Simulation summary

- the reaction SiClCH3* → CH3* + SiCl* on Ni-terminated δ-Ni2Si(100) (axes b < a < c): harmonic transition-state theory on r2SCAN+rVV10//rev-vdW-DF2 (remark: the same calculation in rev-vdW-DF2 missed its lab check on barriers) log10(kf/s⁻¹) at 200 °C 4.2, log10(kf/s⁻¹) at 300 °C 5.7, log10(kf/s⁻¹) at 400 °C 6.8, log₁₀(k_−1/s⁻¹), reverse step, per site with θ = 1 for each reacting adsorbate, T = 300 °C 10.6
- elementary step CH3CO* + O* → CH2CO* + OH* on Ni(111): harmonic transition-state theory on r2SCAN+rVV10//rev-vdW-DF2 (remark: the same calculation in rev-vdW-DF2 missed its lab check on barriers; the barrier may be too low, as DFT didn't follow the whole path) log10(kf/s⁻¹) at 200 °C, per site at unit coverages 3.0, log10(kf/s⁻¹) at 300 °C, per site at unit coverages 4.6, log10(kf/s⁻¹) at 400 °C, per site at unit coverages 5.8, log₁₀(k_−1/s⁻¹), reverse step, per site with θ = 1 for each reacting adsorbate, T = 300 °C 5.5
- reaction Ru(dmbd)(CO)3* + O* → Ru(CH3C(CH)C(CH2)CH3)(CO)3* + OH* on Ru(10-11), dmbd: 2,3-dimethylbutadiene: harmonic transition-state theory on r2SCAN+rVV10//rev-vdW-DF2 (remark: the same calculation in rev-vdW-DF2 missed its lab check on barriers) log10(kf/s⁻¹) at 200 °C, per site at unit coverages -3.0, log10(kf/s⁻¹) at 300 °C, per site at unit coverages -0.1, log10(kf/s⁻¹) at 400 °C, per site at unit coverages 2.0, log₁₀(k_−1/s⁻¹), reverse step, per site with θ = 1 for each reacting adsorbate, T = 300 °C -1.3
- the reaction IrF2* → IrF* + F* on Al/Ir-terminated IrAl(110): harmonic transition-state theory on optB88-vdW//rev-vdW-DF2 (remark: the same calculation in rev-vdW-DF2 missed its lab check on barriers; the surface itself rearranges) log10(kf/s⁻¹) at 200 °C 8.8, log10(kf/s⁻¹) at 300 °C 9.5, log10(kf/s⁻¹) at 400 °C 10.1, log₁₀(k_−1/s⁻¹), reverse step, per site with θ = 1 for each reacting adsorbate, T = 300 °C 4.0
- reaction Mo(PhEt)* + O* → Mo(cyclo[C(CHCH3)CHCHCHCHCH])* + OH* on Mo(321), PhEt: ethylbenzene: harmonic transition-state theory on RPBE//rev-vdW-DF2 log10(kf/s⁻¹) at 200 °C, per site at unit coverages -4.6, log10(kf/s⁻¹) at 300 °C, per site at unit coverages -1.5, log10(kf/s⁻¹) at 400 °C, per site at unit coverages 0.7, log₁₀(k_−1/s⁻¹), reverse step, per site with θ = 1 for each reacting adsorbate, T = 300 °C -3.1
- cleavage of adsorbed SiBr2I2 into adsorbed SiBrI2 and one Br adatom on the Si-terminated (021) face of TiSi2 in the C49 structure (lattice constants ordered a < c < b): harmonic transition-state theory on optB88-vdW//rev-vdW-DF2 (remark: the same calculation in rev-vdW-DF2 missed its lab check on barriers; the path may rise further; only an estimate, as no saddle converged) log10(kf/s⁻¹) at 200 °C 13.0, log10(kf/s⁻¹) at 300 °C 13.1, log10(kf/s⁻¹) at 400 °C 13.1, log10 of the fraction of gas-phase collisions with the surface that lead to reaction at 300 °C 0.0
- the reaction SiH3Cl* → SiH3* + Cl* on Si-terminated NiSi2(111) precovered with 3.3 (EtCp) per nm², 1.54 nm² cell: harmonic transition-state theory on RPBE//rev-vdW-DF2 (remark: the layer has a lower arrangement that the search missed; the barrier may be too high, as the path starts above the reactants' lowest state; the surface itself rearranges; the search may have missed a lower arrangement of the layer; the reactant is unbound in this method, so this means little) log10(kf/s⁻¹) at 200 °C -8.3, log10(kf/s⁻¹) at 300 °C -4.9, log10(kf/s⁻¹) at 400 °C -2.4
- reaction Zn(C2H5)(dmap)* → Zn(C2H5)* + dmap* on Cu(111), dmap: 1-dimethylamino-2-propoxide: harmonic transition-state theory on optB88-vdW//rev-vdW-DF2 (remark: the same calculation in rev-vdW-DF2 missed its lab check on barriers; DFT didn't follow the whole path) log10(kf/s⁻¹) at 200 °C 9.5, log10(kf/s⁻¹) at 300 °C 10.1, log10(kf/s⁻¹) at 400 °C 10.4, log₁₀(k_−1/s⁻¹), reverse step, per site with θ = 1 for each reacting adsorbate, T = 300 °C 8.6, log10 of the fraction of gas-phase collisions with the surface that lead to reaction at 300 °C 0.0